Simulation summary

intermediate complex in the gas-phase oxidative addition reaction of RhCl(CO)₂ with H₂ yielding RhH₂Cl(CO)₂, singlet, both breaking and forming bonds present / ωB97M-V//ωB97X-D3(BJ) (remark: not checked against measurements) / enthalpy relative to the separated reactants at 298 K: -45.0 kJ/mol
HfSiO₄ (space group I4₁/amd, no. 141), defect pair of interstitial H and N replacing O (Hᵢ–N_O), charge 0, C1 symmetry, local vibrational mode: the highest of 3, mainly a stretch of N-H / r2SCAN meta-GGA / 1D anharmonic fundamental frequency along this mode: 3212 cm⁻¹ / anharmonic first-overtone frequency: 6266 cm⁻¹ / anharmonically corrected fundamental band position after H-to-D exchange: 2372 cm⁻¹ / anharmonicity-corrected H/D isotopic wavenumber ratio: 1.354 / relative anharmonic correction to the harmonic frequency: -4.6 %
atomic N adsorbed on bare Cu2O(111), coverage 0.81 per nm² / rev-vdW-DF2//r²SCAN+rVV10 (remark: not checked against measurements; distant slab atoms move, so it may depend on the cell's size; the surface is metastable, as it has a lower form) / energy of adsorption, negative when adsorption is favorable: -2.82 eV / adsorption energy relative to ½ N₂: 2.33 eV
gas-phase reaction (LiH)2 → 2 LiH / r²SCAN-D4//ωB97X-D3(BJ) (remark: not checked against measurements) / bond dissociation energy (BDE) at 0 K: 1.94 eV
InGaZnO4 (space group P2/m), interstitial F, Ga and Zn ordered in rows, charge 0, spin 1/2, about Cs symmetry, nucleus: F with 2 Zn at 1.93 Å and 1 Ga at 2.03 Å, part of the defect, 2.31 Å from the atom with the most spin / DD-PBE0 on HSE06 geometries / ¹⁹F isotropic hfc constant: 94.6 MHz / anisotropic ¹⁹F hyperfine constant b (A∥ = a + 2b): 57.6 MHz / N↑ − N↓ in the atom's Voronoi cell: 0.027 electrons
2H-WS2 (P63/mmc) with Cl on 1% of the S sites (3.7×10²⁰ cm⁻³), bulk layered crystal, periodic array of neutral dopants, at the undoped r2SCAN+rVV10 lattice, no spin-orbit coupling / TASK on r²SCAN+rVV10 geometries (remark: not checked against measurements; its carriers are neither clearly free nor bound) / energy of the conduction valley at 0.25 of the way from K to H relative to the band edge (undoped host): 0.022 eV
MgO, Rh replacing Mg (RhMg), defects of charge +1 at 1 × 10²⁰ cm⁻³, no scattering by free electrons or holes / HSE06 (partly with r²SCAN force constants) + T-matrix and Boltzmann transport (remark: the same calculation in r2SCAN missed its lab check on dopants that give free carriers; the defect's scattering is probably a little low) / 300 K lattice thermal conductivity with phonon MFPs boundary-limited to 20 nm: 17.3 W/(m K) / 300 K lattice thermal conductivity with phonon MFPs boundary-limited to 100 nm: 26.5 W/(m K) / 300 K lattice thermal conductivity with phonon MFPs boundary-limited to 1000 nm: 34.9 W/(m K)
gas-phase dissociation CrO2H(OiPr)⁺ (rearranged) → Cr(O)H(OiPr)⁺ + O / ωB97M-V//ωB97X-D3(BJ) (remark: not checked against measurements; the double hybrid and the other functionals disagree) / ΔE of dissociation at 0 K: 5.99 eV
adsorbed Si₂H₆ on bare Cu(111), coverage 1.14 per nm², reacted: split into 2 × SiH3 (on Cu), 1 Si-Si bond opened / rev-vdW-DF2 (remark: the same calculation in r2SCAN+rVV10 missed its lab check; other products may be lower) / adsorption energy of the reacted state relative to the gas-phase molecule (negative if exothermic): -1.22 eV
amorphous HfO₂ surface bearing 6.7 OH groups per nm², reaction Hf(NMe2)4 → HfC8H24N4(H)* (in which the surface's O-H bond parts, with what it took from the surface in brackets; Hf(NMe2)4 = tetrakis(dimethylamido)hafnium) at a full inhibitor layer of 3-hexyne (bound by hexyne + H* → C6H11*; 2.5 per nm²), less one molecule per cell,, 10 Pa gas pressure, 1.19 nm² cell / transition-state theory on rev-vdW-DF2//r²SCAN+rVV10 (remark: not checked against measurements; an unconfirmed saddle; one patch of a glass that a learned potential made; with estimated vibrations) / log10 k_fwd (k_fwd in s⁻¹, adsorbed reactant) at 250 °C: 9.7
monoclinic HfO₂ (P21/c) in which yttrium takes 12.5% of the metal sites by successively filling neighboring metal planes normal to the polar phase's c axis and is compensated by vacancies at 3.12% of the oxygen positions, supercell of Hf₂₈Y₄O₆₂, σ_ij = 0 for all components / r²SCAN+rVV10 / mean BEC of Y: 3.90 e / mean BEC of Hf: 5.09 e / mean BEC of O: -2.55 e
AuAl2 (space group Fm-3m), interstitial Cl, most stable site, Cl taken from Cl2 gas / r²SCAN+rVV10 on rescaled r²SCAN geometries (remark: not checked against measurements) / heat of solution without zero-point correction: 2.11 eV / dissolution energy with r2SCAN zero-point correction: 2.12 eV
two-step ruthenium thermal ALD on a Ru(0001) substrate with a (p-cymene)Ru(TMM)–H₂O pulse sequence, doses: 10 Pa for 2 s then 100 Pa for 10 s, with 5 s purges, cymene: p-cymene, tmm: trimethylenemethane / a mean-field microkinetic model on RPBE//rev-vdW-DF2 (worse than guessing on published processes) (remark: this model missed its lab check; the model has no sink for the precursor's carbon, so any that stays limits growth; no growth of Ru; that may be false, as this functional puts deposition too far uphill) / net Ru loading per cycle at T = 100 °C: 0.00 atoms/nm² / net Ru loading per cycle at T = 200 °C: 0.00 atoms/nm² / net Ru loading per cycle at T = 300 °C: 0.00 atoms/nm² / net Ru loading per cycle at T = 400 °C: 0.00 atoms/nm²
OH-terminated α-cristobalite SiO₂(101) bearing 4.9 single Si–OH groups per square nanometer, O atom (in AlCl3HHfO2; bonded to H and Al; accepting an H bond from O) of the adsorbed product of the step Al-O-H* + HfCl4 → Al-O-HfCl3* + HCl (earlier: AlMe3 monomer binds at O-H and loses Me as CH4, then H2O replaces the grafted group's Me with OH, releasing CH4 (twice)), at a coverage of 0.61/nm² / HSE06 ΔSCF on r²SCAN+rVV10 geometries (remark: not checked against measurements; the product may have lower forms) / ΔE_B(O 1s) relative to O bound to 2 H in H₂O(g): -2.13 eV
substitutional C on the S site in a freestanding pentagonal PdS₂ monolayer / rev-vdW-DF2 (remark: such values missed their lab check) / (0/1-) defect level above the top of the valence band: 1.65 eV / (0/1-) defect level below the bottom of the conduction band: -0.35 eV / absolute (0/-1) transition level (vacuum level = 0): -4.13 eV
an extra Ru atom in porous organosilicate glass (SiCOH) with two methyl groups to three Si, charge -1, Fermi level at mid-gap, mean over cells' lowest sites / PBEsol on r²SCAN geometries (remark: not checked against measurements; the glass is a bond-switching model) / insertion energy relative to bulk Ru: 6.22 eV / dissolution energy with respect to a free Ru atom: -1.54 eV